compound; symmetry; case; theory; remark; result
amorphous In-Zn mixed oxide with a molar In-to-Zn ratio of 1:3; -; "Zn atom (neighbours O at 1.95, 1.96, 2.04 and 2.25 Å; nearest metal Zn at 2.64 Å; 1.75 Å from the defect) at an O vacancy (charge +1; the missing O was bonded to 2 In and 1 Zn; nearest metals Zn at 1.8 Å, In at 2.2 Å, In at 2.3 Å, Zn at 3.2 Å and Zn at 3.3 Å)"; r2SCAN meta-GGA; "a learned potential made the glass; it may ionize in a larger cell; this form is never the stable one in HSE06"; "net s spin on the atom (in its PAW sphere) 0.003 electrons; net p spin on the atom (in its PAW sphere) 0.007 electrons; net d spin on the atom (in its PAW sphere) 0.013 electrons"
SiOCH model surface of methylated a-SiO2 (2.8 Si-CH3/nm², 1.4 OH/nm²); -; "reaction C4H10O3P* + H2 → BuPO3H2 + H* at a full inhibitor layer of butylphosphonic acid (bound by BuPO3H2 + OH* → PC4H10O3* + H2O; 0.7 per nm²), 1.45 nm² cell, gas at 10 Pa"; transition-state theory on rev-vdW-DF2//r2SCAN+rVV10; "r2SCAN+rVV10 missed its lab check on layers' densities and losses; one patch of a glass that a learned potential made; the slab may have a lower form"; "Arrhenius activation energy of the reaction from the adsorbed state (250 °C) 1.56 eV; log10 of the rate constant of the reaction from the adsorbed state in s⁻¹ (250 °C) -4.7; log10 of the reverse rate constant in s⁻¹ (250 °C) 6.6; log10 of the reaction probability per collision (250 °C) -18.0"
CuAu-ordered GaAlAs2; P-4m2; Sb on Ga's site, an ordered alloy; DD-RSH-CAM; -; "zero phonon line (electron capture at charge +2) 1.12 eV; relaxation energy (electron capture at charge +2) 0.23 eV; mean phonon energy (electron capture at charge +2) 28 meV; lower bound on the Huang Rhys factor (electron capture at charge +2) 8.1; classical barrier to nonradiative capture (electron capture at charge +2) 0.87 eV; emission peak if radiative (electron capture at charge +2) 0.89 eV"
amorphous In-Ga-Zn oxide (In:Ga:Zn = 1:3:2); -; "Ga atom (bonded to 4 O; 3.27 Å from the defect) at an O vacancy (charge 0; the missing O was bonded to 2 In and 1 Ga; nearest metals In at 1.6 Å, Ga at 1.9 Å, In at 2.0 Å, Ga at 3.2 Å and Ga at 3.2 Å)"; LAK on r2SCAN geometries; "such values missed their lab check; a learned potential made the glass"; quadrupole coupling C_Q of ⁷¹Ga 20.8 MHz
CH3C(CH2)(CH3)NH2* dissociation to CH3C(CH)(CH3)NH2* + H* at the (111) surface of copper; -; -; harmonic transition-state theory on r2SCAN+rVV10//rev-vdW-DF2; the same calculation in rev-vdW-DF2 missed its lab check on barriers; "log10 of the forward rate constant in s⁻¹ (200 °C) 2.8; log10 of the forward rate constant in s⁻¹ (300 °C) 4.6; log10 of the forward rate constant in s⁻¹ (400 °C) 5.9; log10 of the backward rate constant in s⁻¹ (300 °C, per site at unit coverages) 7.7"
zinc blende cadmium telluride; F-43m, cubic; Sn_{Te} center, in the growth that favours it most, with chemical potentials relative to the elements of 0 eV for Sn and -1.03 eV for Te; r2SCAN+rVV10 with HSE06 band edges + a polaron self-interaction correction; not checked against measurements; formation energy with Fermi level at valence band top (charge -1) 2.87 eV
gas-phase reaction TiCl3(OSiH3) → TiCl3 + OSiH3; -; -; a collision-limit estimate on ωB97M(2)//PBE0-D3(BJ); not checked against measurements; "log10 of an upper bound on the high-pressure rate constant in s⁻¹ (200 °C) -32.5; log10 of an upper bound on the high-pressure rate constant in s⁻¹ (300 °C) -23.5; log10 of an upper bound on the high-pressure rate constant in s⁻¹ (400 °C) -17.2"
aqueous-phase acidic Si–F hydrolysis with H3O⁺ in a Si(SiH3)3–F cluster representing silicon after halogen etching; -; 3 further explicit waters, etchant at 1 mol/L, direct path with no adduct; ωB97M-V/SMD//B3LYP-D4; "this method missed its lab check; probably too high, as the hydronium must stay beside the bond"; "electronic energy of the reactant complex relative to the separated reactants -22.9 kJ/mol; electronic energy of the product complex relative to the separated reactants 7.7 kJ/mol"
hydrogen-covered silicon (001)-2×1 surface with a single subsurface germanium atom immediately under the reacting site; -; "reaction Si3H8(g) + H* → SiH3* + Si2H6(g) (exchange with a surface group; the molecule's Si atom gives one of its own H atoms to the leaving group, and takes the surface's) at a surface Si atom, 2.36 nm² cell"; r2SCAN+rVV10; -; "zero-point correction to the activation barrier (from the adsorbed state) -0.05 eV; zero-point correction to the transition-state energy (relative to the separated reactants) -0.02 eV; zero-point correction to the adsorption energy before reaction 0.03 eV; zero-point correction to the reaction energy (from the separated reactants to the separated products) 0.00 eV"
scission of the Si-N bond of Si(OH)3-NHSiH3 (a Si3N4 model cluster) by H2F3⁻ in aqueous solution; -; 3 further explicit waters, etchant at 1 mol/L, associative path; PBE0-D3(BJ)/SMD//B3LYP-D4; "this method missed its lab check; ωB97M-V's Si-N barriers are far below those from measured etch rates"; "Gibbs energy barrier at 25 °C (largest rise from the reactants or any minimum reached first) 56.6 kJ/mol; log10 of the Eyring rate per bond in s⁻¹ (25 °C, 1 mol/L of etchant) 2.9"
shorted SrRuO3(001)/PbTiO3(001)/SrRuO3(001) MFM stack (tetragonal P4mm ferroelectric, SrO electrode termination); -; 17 cation planes thick, ending in TiO2, at -2% biaxial strain, cubic perovskite SrRuO3 strained to fit the film, abrupt single-domain model; r2SCAN+rVV10; not checked against measurements; "lower principal strain of the electrode to fit the film (positive if tensile) -3.0 %; higher principal strain of the electrode to fit the film (positive if tensile) -3.0 %"
(2×1)-reconstructed Si(100) surface with each dimer atom capped by one Cl; -; "surface Cl atom (bonded to Hf of the adsorbate; 2.6 Å above the adsorbate-free surface's top heavy atom) beside reacted HfCp2Me2 (split into C11H13ClHf (with Cl from the slab, with no bond to the surface) and CH3 (on Si)), coverage 0.85 per nm²"; r2SCAN+rVV10; other products may be lower; bond length Cl-Hf (to the adsorbate) 2.41 Å
Ru(CH3C(O)CHC(CH2)O) adsorbed on Ru(0001); -; -; rev-vdW-DF2; this method missed its lab check; formation energy (against Ru(s), CH4(g), H2O(g) and H2(g)) 5.01 eV
a free-standing (110) film of 6 cation layers cut from tetragonal (P42/nmc) ZrO2; -; indexed on a 3.6 × 3.6 × 5.2 Å cell, bare; PBEsol on r2SCAN+rVV10 geometries; "not checked against measurements; it may have no barrier to the lower form; only metastable"; "surface energy (mean of both faces) 1.82 J/m²; energy relative to the bulk monoclinic (P21/c) phase 580.8 meV per cation; magnitude of the difference between its faces' vacuum levels 0.01 eV"
O + Ir system (two neutral atoms in free space); -; lowest electronic state found, head-on collision, by centre-of-mass energy; scalar-relativistic CCSD(T); "not checked against measurements; lacks spin-orbit coupling, which matters here"; "distance of closest approach (at 1 eV) 1.339 Å; distance of closest approach (at 3 eV) 1.301 Å; distance of closest approach (at 10 eV) 1.211 Å; distance of closest approach (at 30 eV) 1.071 Å; distance of closest approach (at 100 eV) 0.872 Å"
β-phase Ga2O3 (010) facet with a hydroxyl layer of 5.8 terminally bound and 5.8 bridge-bonded OH per nm²; -; "N atom (in C6H6N; bonded to H and C, and to Ga of the surface) of the adsorbed product of the step OH* + aniline → NHPh* + H2O, coverage 0.73 per nm²"; PBEsol ΔSCF on r2SCAN+rVV10 geometries; "its lab check passed, but had no case like this; the product may have lower forms"; core-level N 1s binding energy (from the vacuum level of the adsorbate-free surface, calibrated to one measured line) 402.44 eV
ruthenium dioxide (RuO2); P4_2/mnm, tetragonal; interstitial hydrogen diffusion; r2SCAN meta-GGA; "not checked against measurements; run without spin, though r2SCAN would give the crystal moments"; "migration barrier for diffusion along [001] (without zero-point energy) 0.90 eV; migration barrier for diffusion along [001] (with zero-point energy) 0.75 eV"
anatase titanium dioxide; -; Cu_{Ti} center, in its lowest form at each charge; HSE06 hybrid DFT; "the supercell may bias an open shell's anisotropy; not checked against measurements"; "change in formation energy at a hydrostatic volume change of -1.5% (charge -2, Fermi level at the valence band top) 59 meV; change in formation energy at -2% biaxial strain in the (001) plane (charge -2, Fermi level at the valence band top) 197 meV; change in formation energy at -1% strain under uniaxial stress along [100] (charge -2, Fermi level at the valence band top) 45 meV"
reaction Ta(N(CH3)2)5(NH)* → Ta(N(CH3)2)4(NH)* + N(CH3)2* on N-terminated ε-TaN(10-11); -; -; harmonic transition-state theory on r2SCAN+rVV10//rev-vdW-DF2; the same calculation in rev-vdW-DF2 missed its lab check on barriers; "log10 of the forward rate constant in s⁻¹ (200 °C) 6.1; log10 of the forward rate constant in s⁻¹ (300 °C) 7.3; log10 of the forward rate constant in s⁻¹ (400 °C) 8.2; log10 of the backward rate constant in s⁻¹ (300 °C, per site at unit coverages) -20.4"
the reaction MoO(OH)* → MoO2* + H* on Mo(110); -; -; rev-vdW-DF2; this method missed its lab check; activation barrier from the adsorbed reactant 0.64 eV
oxygen vacancy (V_O) in amorphous indium gallium zinc oxide with In:Ga:Zn = 1:1:4; -; mean over sites; DD-PBE0; "a learned potential made the glass; not checked against measurements; some of its traps are shallow in r2SCAN, and may ionise in a larger cell"; "transition level below conduction band (+2/0) 0.36 eV; transition level below conduction band (+2/0, after any downhill hop at each charge) 0.23 eV; transition level below conduction band (+2/0, with both charges kept at one site) 0.56 eV"
amorphous InGaZnO4 (cooled at 270 K/ps); -; "Ga atom (bonded to 5 O; 3.94 Å from the defect) at an O vacancy holding two H (charge +2; as one H on metal and a hydroxyl; the missing O was bonded to 3 Zn; nearest metals Zn at 1.8 Å, Zn at 2.2 Å, Zn at 2.5 Å, Zn at 3.2 Å and In at 3.7 Å)"; r2SCAN meta-GGA; "such values missed their lab check; a learned potential made the glass"; "quadrupole coupling C_Q of ⁷¹Ga -9.6 MHz; field-gradient asymmetry η 0.57"
SiBr2Cl2 adsorbed on Si-terminated NbSi2(10-12); -; -; optB88-vdW//rev-vdW-DF2; the same calculation in rev-vdW-DF2 missed its lab check; "adsorption energy (negative if bound) -0.59 eV; formation energy (against HCl(g), SiH4(g), HBr(g) and H2(g)) -3.75 eV"
H_i defect in amorphous In-Ga-Zn oxide, cation ratio In:Ga:Zn = 3:1:2; -; charge -1, with H bonded to In at 1.82 Å, In at 1.92 Å, and 2.74 Å from the nearest O; r2SCAN meta-GGA; "a learned potential made the glass; this method's wavenumbers just missed their lab check"; "highest harmonic wavenumber of H 1677 cm-1; Bader charge of H -0.44 e"
adsorbed AlF on Al/Co-terminated CoAl(110); -; -; detailed balance with unit sticking on optB88-vdW//rev-vdW-DF2; the same calculation in rev-vdW-DF2 missed its lab check on binding energies; "log10 of the desorption rate constant in s⁻¹ (200 °C) -12.7; log10 of the desorption rate constant in s⁻¹ (300 °C) -7.8; log10 of the desorption rate constant in s⁻¹ (400 °C) -4.4"
self-trapped holes (a peroxide at charge +2) in amorphous In-Ga-Zn oxide (In:Ga:Zn = 2:3:1); -; on atoms within a few Å of an O site at the top of the valence band, originally bonded to Ga at 1.86 Å, Zn at 1.88 Å, In at 2.06 Å; HISS; "a learned potential made the glass; not checked against measurements, and a related check on crystals missed; one site in one model; includes a lasting rearrangement of the glass"; "transition level below conduction band (+2/0) 2.36 eV; transition level above valence band (+2/0) 1.20 eV"
free-standing monolayer BiOCl; -; -; dielectric-dependent range-separated hybrid r2SCAN; such values missed their lab check; valence band maximum relative to the vacuum level -8.81 eV
the gas-phase dissociation 4-ClC6H4NH2 → C6H6N (SMILES Nc1cc[c]cc1) + Cl; -; parent molecule: 4-chloroaniline; CCSD(T)//ωB97X-D3(BJ); not checked against measurements; bond dissociation energy at 0 K 4.15 eV
HfO2 on (001) Si with a nitrided SiO2 IL; -; "O atom (bonded to 2 Hf at 1.94 to 1.97 Å with an angle of 148°; 1.5 Å into the amorphous HfO2 from the SiO2/HfO2 interface nearest the channel's upper face) in a stack"; r2SCAN ΔSCF on HSE06 geometries; "atoms' shifts narrowly missed their lab check; one small model of the interface; includes this model's interface dipole"; core-level O 1s binding-energy shift (relative to the mean line inside the amorphous SiO2 on the channel's upper face) -2.00 eV
2H-molybdenum disulfide; P6_3/mmc, hexagonal; H_{i} center, 2H polytype, at the measured lattice, charge +1, atom: S with 1 H at 1.37 Å and 3 Mo at 2.37 Å, 1.4 Å from the defect; HSE06 ΔSCF on r2SCAN geometries; such values missed their lab check, which had only other elements; core-level S 2p binding-energy shift (relative to the perfect crystal) 2.17 eV
reconstructed hydroxylated (0001) surface of hexagonal La2O3, carrying OH groups, following adsorption of 0.8 HCl per nm²; -; 1.20 nm² cell; HSE06//r2SCAN+rVV10; -; "highest occupied level of the slab's upper half (relative to vacuum) -6.30 eV; lowest unoccupied level of the slab's upper half (relative to vacuum) -1.25 eV"
surface decomposition of CH3CHCHC* to CH2CHCHC* + H* on the Si termination of tetragonal-phase WSi2(112); -; -; optB88-vdW//rev-vdW-DF2; the same calculation in rev-vdW-DF2 missed its lab check; activation barrier from the adsorbed reactant 1.14 eV